Calculated properties

Calculations on GaAs (F-43m) with a substitutional hafnium concentration of 1.4×10²¹ cm⁻³ (6.25% of the gallium sublattice) (periodic dopants in the neutral charge state, lattice vectors of the r2SCAN-relaxed undoped host, spin-orbit effects omitted) with LAK on r2SCAN geometries (remark: not checked against measurements) yield a lowest min.-spin Hf d-level centroid in the CB, E − E_VBM of 2.46 eV, a lower band edge of the lowest minority-channel Hf d resonance in the conduction band with respect to the VBM of 1.88 eV, an upper edge of the lowest minority-spin Hf d band in the conduction band, above the VBM of 3.19 eV, a filling of the lowest minority-spin Hf d level in the conduction band of 0.0 % and a hafnium share of the lowest minority-spin Hf d band in the conduction band of 40 %.